Calculated properties

C54 TiSi2, K substituting for Ti, 12.5% K; HISS; density of states within about 0.4 eV of the Fermi energy: 0.278 states/eV per atom